Q: What does r2SCAN+U give for NiB2O4 (space group C2/c)?
A: The volume is 7.7 Å³/atom.